Computed values

We ran PBEsol on hexagonal Zr6RuIn2 in P-62m, No. 189 and found that its single-crystal elastic constant C33 is 159.6 GPa, its single-crystal elastic constant C44 is 47.65 GPa, its Poisson's ratio (Hill) is 0.325, its vL (polycrystal) is 4.692 km/s, its shear sound speed (polycrystalline) is 2.387 km/s and its θD from the mean sound velocity is 287.8 K.
When YCrRh6 in P4/mmm is calculated with PBEsol, the single-crystal elastic constant C33 is 327.2 GPa, the single-crystal elastic constant C44 is 130.1 GPa, the Poisson's ratio (Hill) is 0.276, the vL (polycrystal) is 5.888 km/s, the shear sound speed (polycrystalline) is 3.275 km/s and the θD from the mean sound velocity is 446.4 K.